DFT results

compound, space group, system, functional, result
Ti3Mo3Ge2Si, No. 189, -, HSE06 hybrid DFT, electronic density of states near the Fermi level (within about 0.2 eV) 0.517 states/eV per atom
HfPtSi, No. 186, -, r2SCAN meta-GGA, electronic density of states near the Fermi level (within about 0.2 eV) 0.207 states/eV per atom; intraband plasma frequency ωp (E ∥ ab) 2.382 eV; (ρλ)_avg over directions 48.15 10⁻¹⁶ Ω m²; basal-plane ρλ 46.54 10⁻¹⁶ Ω m²
RuRhPt2Al4, No. 99, -, HSE06 hybrid DFT, electronic density of states near the Fermi level (within about 0.2 eV) 0.192 states/eV per atom
AuZn, No. 141, -, DFT (PBEsol), electronic density of states near the Fermi level (within about 0.2 eV) 0.175 states/eV per atom; Fermi velocity averaged over the Fermi surface 12.44 10⁵ m/s
AgTlSe2, No. 166, +2.4% biaxial (11-20) strain at constant perpendicular cell length, mBEEF, electronic density of states near the Fermi level (within about 0.2 eV) 0.504 states/eV per atom; Fermi velocity averaged over the Fermi surface 4.015 10⁵ m/s; strain energy per atom 5.679 meV/atom; half-trace of the in-plane stress tensor (compression negative) 1.421 GPa
Zr2SnN, R3m, on the lattice of Ti2SnN, DFT (PBEsol), electronic density of states near the Fermi level (within about 0.2 eV) 0.292 states/eV per atom; Fermi velocity averaged over the Fermi surface 7.077 10⁵ m/s; free-carrier plasma energy averaged over all directions 5.516 eV; intraband plasma frequency ωp (E ∥ ab) 6.331 eV; unscreened plasma frequency along c 3.337 eV; (ρλ)_avg over directions 12.22 10⁻¹⁶ Ω m²
phi-AgIn2, -, -, BEEF-vdW, electronic density of states near the Fermi level (within about 0.2 eV) 0.439 states/eV per atom
TeSe2, No. 65, -, rev-vdW-DF2, electronic density of states near the Fermi level (within about 0.2 eV) 0.648 states/eV per atom; Fermi velocity averaged over the Fermi surface 4.254 10⁵ m/s; total energy with respect to the C2 structure 93.08 meV/atom
ZrTaHf2, No. 225, -, DFT (PBEsol), electronic density of states near the Fermi level (within about 0.2 eV) 1.821 states/eV per atom; Fermi velocity averaged over the Fermi surface 3.672 10⁵ m/s
Sc4Al2CN, No. 164, -, LDA (VWN), electronic density of states near the Fermi level (within about 0.2 eV) 0.642 states/eV per atom
Ba2LiAuAs2, No. 187, -, r2SCAN+SOC, electronic density of states near the Fermi level (within about 0.2 eV) 0.024 states/eV per atom
W3Si4, I4/mmm, -, DFT (PBEsol), electronic density of states near the Fermi level (within about 0.2 eV) 0.166 states/eV per atom